Calculated properties

| Formula | Case | Theory | Remark | Electromechanical coupling coefficient k_t² [%] |
|---|---|---|---|---|
| wurtzite GaN with In on 25% of the cation sites | stress-free, one quasi-random Ga36In12N48 cell | HSE | not checked against measurements | 2.3 |
| wz-GaN with a cation-site Lu concentration of 8.33% | (0001) epitaxial film, 0% biaxial strain, alloy modeled by one Ga44Lu4N48 SQS | r²SCAN | not checked against measurements | 2.7 |
| Si-substituted wurtzite Al0.67Sc0.33N (cation-site fraction 18.8%) with compensating cation vacancies (cation-site fraction 6.25%) | 0 GPa, Al20Sc16Si9N48 quasirandom supercell, single configuration | r²SCAN | the same calculation in r2SCAN+rVV10 missed its lab check | 19.2 |
| wz-GaN with a cation-site Sc concentration of 33.3% | (0001) epitaxial film, 0% biaxial strain, alloy modeled by one Ga32Sc16N48 SQS | r²SCAN+rVV10 | not checked against measurements | 10.1 |
| wurtzite AlN with In on 12.5% of the cation sites and Y on 12.5% of the cation sites | stress-free, one quasi-random Al36In6Y6N48 cell | r²SCAN+rVV10 | this method missed its lab check | 9.0 |
| wurtzite Al0.67Sc0.33N with Mg on 4.17% of the cation sites and Ti on 4.17% of the cation sites | stress-free, one quasi-random Al28Sc16Ti2Mg2N48 cell | DFT-LDA | the same calculation in r2SCAN+rVV10 missed its lab check | 32.2 |
| wz-ZnO with a cation-site Mg concentration of 16.7% | (0001) epitaxial film, 0% biaxial strain, alloy modeled by one Zn40Mg8O48 SQS | r²SCAN | not checked against measurements | 9.5 |
| wurtzite Ga0.75Sc0.25N with La on 4.17% of the cation sites | stress-free, one quasi-random Ga34Sc12La2N48 cell | GGA-PBEsol | not checked against measurements | 8.2 |
| wz-Ga0.75Sc0.25N with a cation-site La concentration of 2.08% | 0 GPa, Ga35Sc12LaN48 quasirandom supercell, single configuration | r²SCAN+rVV10 | not checked against measurements | 7.6 |
| O-substituted wurtzite GaN (anion-site fraction 6.25%) with compensating cation vacancies (cation-site fraction 2.08%) | unstrained Ga47N45O3 supercell | DFT-LDA | not checked against measurements | 1.7 |
| wz-GaN with a cation-site Gd concentration of 33.3% | (0001) epitaxial film, -3% biaxial strain, alloy modeled by one Ga32Gd16N48 SQS | r²SCAN+rVV10 | not checked against measurements | 1.4 |
| wz-ZnO with a cation-site Be concentration of 8.33% | 0 GPa, Zn44Be4O48 quasirandom supercell, single configuration | r²SCAN | not checked against measurements | 7.0 |
| wurtzite AlN with B on 8.33% of the cation sites | (0001) film at -2% biaxial strain, one quasi-random Al44B4N48 cell | r²SCAN | the same calculation in r2SCAN+rVV10 missed its lab check | 2.0 |
| wz-ZnO with a cation-site Mg concentration of 50% | (0001) epitaxial film, 0% biaxial strain, alloy modeled by one Zn24Mg24O48 SQS | r²SCAN+rVV10 | not checked against measurements | 16.0 |
| wz-Al0.75Sc0.25N with a cation-site Ga concentration of 16.7% | (0001) epitaxial film, 0% biaxial strain, alloy modeled by one Al28Sc12Ga8N48 SQS | r²SCAN+rVV10 | this method missed its lab check | 12.9 |
| wurtzite Al0.67Sc0.33N with Be on 12.5% of the cation sites and compensating vacancies on 4.17% of the N sites | 0 GPa, Al26Sc16Be6N46 quasirandom supercell, single configuration | GGA-PBEsol | the same calculation in r2SCAN+rVV10 missed its lab check | 28.5 |
| wurtzite AlN with Mg on 6.25% of the cation sites and compensating vacancies on 2.08% of the N sites | 0 GPa, Al45Mg3N47 quasirandom supercell, single configuration | GGA-PBEsol | the same calculation in r2SCAN+rVV10 missed its lab check | 9.5 |
| wurtzite AlN co-doped with Mg (12.5% of cation sites) and Ge (12.5% of cation sites) | 0 GPa, Al36Mg6Ge6N48 quasirandom supercell, single configuration | DFT-LDA | the same calculation in r2SCAN+rVV10 missed its lab check | 7.4 |
| wz-BeO with a cation-site Mg concentration of 41.7% | 0 GPa, Be28Mg20O48 quasirandom supercell, single configuration | HSE | not checked against measurements | 18.7 |
| wurtzite GaN co-doped with Mg (16.7% of cation sites) and Ti (16.7% of cation sites) | (0001) epitaxial film, 0% biaxial strain, alloy modeled by one Ga32Mg8Ti8N48 SQS | r²SCAN | not checked against measurements | 3.5 |
| wurtzite AlN co-doped with Ca (16.7% of cation sites) and Ti (16.7% of cation sites) | (0001) epitaxial film, +1% biaxial strain, alloy modeled by one Al32Ca8Ti8N48 SQS | GGA-PBEsol | the same calculation in r2SCAN+rVV10 missed its lab check | 12.1 |
| wurtzite AlN carrying Hf on the cation sublattice at 8.33% site occupancy and C on the anion sublattice at 8.33% site occupancy | 0 GPa, Al44Hf4C4N44 quasirandom supercell, single configuration | DFT-LDA | the same calculation in r2SCAN+rVV10 missed its lab check | 11.6 |
| wurtzite GaN with Dy on 33.3% of the cation sites | stress-free, one quasi-random Ga32Dy16N48 cell | r²SCAN+rVV10 | not checked against measurements | 9.4 |
| wz-Al0.83Sc0.17N with a cation-site Lu concentration of 4.17% | 0 GPa, Al38Sc8Lu2N48 quasirandom supercell, single configuration | HSE | the same calculation in r2SCAN+rVV10 missed its lab check | 13.1 |